Simulation summary

- RhTe2 [Pnnm], +0.5% uniaxial strain along [010]: DFT (PBE) E_strain 0.210 meV per atom, uniaxial tensile stress (negative in compression) 0.559 GPa